First-principles data

## SrPbS2O8 [P-3m1], on the lattice of SrCaS2O8
r2SCAN+rVV10 results
calculated energy band gap: 4.7 eV

## O<sub>6</sub>SnSr<sub>2</sub>Zr [C2/m, No. 12]
r2SCAN+D3(BJ)-ATM results
frequency of the lowest Γ-point optical mode (negative values denote imaginary frequencies): 70.60 cm⁻¹
average high-frequency dielectric constant: 4.001
orientationally averaged refractive index in the long-wavelength limit: 2.000

## AsBi<sub>4</sub>GaIn<sub>4</sub> [R3m, No. 160]
DFT (PBEsol) results
remark: without LO-TO splitting
maximum zone-center phonon frequency (no LO-TO splitting): 192 cm⁻¹

## ScPt2Sn [I4/mmm]
r2SCAN meta-GGA results
calculated energy band gap: 0.0 eV

## MgTe<sub>2</sub> [I4/mcm, No. 140]
HSE06 hybrid DFT results
density of states N(E) averaged over approximately E<sub>F</sub> ± 0.2 eV: 0.077 states/eV per atom

## ordered Cs<sub>0.25</sub>Li<sub>0.75</sub>Cl [Cmmm, No. 65]
DFT (PBEsol) results
calculated energy band gap: 4.3 eV

## orthorhombic ordered YMn₂Sn₁.₅Si₀.₅ [#38]
r2SCAN meta-GGA results
remark: not the ground state; doubtful: the cells may be in different spin or electronic states, so their differences needn't come from the stated change
mean Si–neighbor distance (5 nearest neighbors): 2.511 Å

## AgIn [Cmcm, No. 63]
r2SCAN meta-GGA results
calculated density: 8.815 g/cm³
avg. NN distance r<sub>NN</sub>: 2.848 Å
a-axis length: 3.439 Å
length of lattice vector b: 10.76 Å
cell length c: 4.536 Å
average distance from the In site to its 7 nearest neighbors: 2.972 Å

## AuCaF<sub>5</sub> [P-1, No. 2], +0.5% equibiaxial strain in (001)
r2SCAN meta-GGA results
static relative permittivity: 6

## Ag2ZnPbSe4 [I-4], on the lattice of Ag2ZnPbS4
SevenNet-0 (machine-learned potential) results
remark: without LO-TO splitting
maximum zone-center phonon frequency (no LO-TO splitting): 230 cm⁻¹

## alpha-AuF<sub>6</sub>O<sub>2</sub>, at a pressure of 1 GPa
BEEF-vdW results
net magnetic moment μ: 0.1 Bohr magnetons per atom

## CuNbPtRh [I-4m2, No. 119]
r2SCAN meta-GGA results
a-axis length: 3.935 Å
cell length c: 7.479 Å
calculated density: 13.04 g/cm³
avg. NN distance r<sub>NN</sub>: 2.714 Å